Calculated properties

Q: What does MACE-MPA-0 (machine-learned potential) give for the (001) surface of AgCu2Al (Pmmn) (14.0 Å film)?
A: The γ_surf is 1.01 J/m^2.

Task: estimate the mBEEF result for the (101) surface of CaRuB (P4/nmm) (10.6 Å film) (remark: doubtful: it includes the strain energy of another functional's geometry).
Answer: γ_surf 1.19 J/m^2

Task: estimate the PET-OMAD-S (machine-learned potential) result for the (100) surface of Zr2Rh2Au (P4/mbm) (3.7 Å film).
Answer: γ_surf 1.81 J/m^2

Task: estimate the PET-MAD-S 1.6 (machine-learned potential) result for the (10-11) rhombohedral Ti2Au2C surface (No. 166) (5.2 Å film).
Answer: γ_surf 1.69 J/m^2